PbCu2O3 [Cmme, #67]; HSE06 hybrid DFT; calculated energy band gap 2.66 eV
CaMnBeP2 [P3m1, #156]; HSE06 hybrid DFT; calculated energy band gap 1.47 eV
CuZrO3 [P-1]; r2SCAN meta-GGA; heat of formation -2.48 eV per atom
Cs4CuGaSe4 [I222, #23]; r²SCAN+rVV10; total magnetic moment per atom 0.00 μB/atom
Pt3P7 [Pc, #7]; r²SCAN+rVV10; volume per atom 16.2 Å3/atom
Mn3Zn2Ge5 [P21/m]; r2SCAN meta-GGA (remark: the magnetic order is undecided); total magnetic moment per atom 0.94 μB/atom
In3Ti2N5 [P3, #143]; r2SCAN meta-GGA; volume per atom 13.5 Å3/atom
La2Pd2O7 [Fd-3m, #227]; r2SCAN meta-GGA; crystallographic density D_x 6.90 g/cc; energy above the lowest-energy combination of other phases -40 meV per atom; cohesive energy 5.28 eV per atom
NaCr5C9Se8 [C2/m]; GGA-PBEsol; total magnetic moment per atom 0.00 μB/atom
rock-salt tin(II) telluride (210) surface; r²SCAN+rVV10; E_surf 0.39 J m-2
Fe3Ru3Ag [P6/mmm, #191]; r2SCAN meta-GGA; crystallographic density D_x 10.12 g/cc; energy above the lowest-energy combination of other phases 345 meV per atom; cohesive energy 4.76 eV per atom; D(E_F) 0.83 per eV per atom
Sr3Cr4O12 [Im-3m, #229]; GGA-PBEsol (remark: the magnetic order is undecided); maximum on-site magnetic moment 1.22 μB; magnetic polarization J 0.00 T; abs(P(E_F)) 34 %; energy of the lowest non-ferromagnetic order relative to the ferromagnetic state 3 meV per magnetic atom
CsBaSi2NH6F22 [P1, #1]; r2SCAN meta-GGA; heat of formation -2.33 eV per atom
MnTiO4 [Pmn2_1, #31]; r²SCAN+U; volume per atom 9.9 Å3/atom
NaAgXeO2 [P-1, #2]; r2SCAN meta-GGA; calculated E_g^dir 1.33 eV
Mg4V3O7 [I4/mmm, #139]; r²SCAN+U; compression modulus 176 GPa
Ba3Ca2O5 [P1]; r2SCAN meta-GGA; crystallographic density D_x 5.10 g/cc; energy above the lowest-energy combination of other phases 52 meV per atom; cohesive energy 5.34 eV per atom
boron trioxide [Cc, #9]; HSE06 hybrid DFT; calculated E_g^dir 9.78 eV
Ta2WNi9 [I4/mmm, #139]; r2SCAN meta-GGA; crystallographic density D_x 12.53 g/cc; energy above the lowest-energy combination of other phases 8 meV per atom; cohesive energy 5.72 eV per atom; D(E_F) 0.42 per eV per atom
K8SrCaW4ReO20(AsO4) [P1, #1]; HSE06 hybrid DFT; calculated E_g^dir 4.32 eV; crystallographic density D_x 4.44 g/cc; energy above the lowest-energy combination of other phases 32 meV per atom
Cu3MnGa2Se6 [Fdd2], (131) surface; r2SCAN meta-GGA; E_surf 0.52 J m-2
Ba2CrMnRu2H12 [Pc, #7]; r²SCANh; calculated energy band gap 1.93 eV
GeVO4 [Cmmm, #65]; r2SCAN meta-GGA; shear modulus 146 GPa; modulus of elasticity 368 GPa
Mn2Zn3Sb4 [Cm]; r²SCAN+rVV10; heat of formation -0.08 eV per atom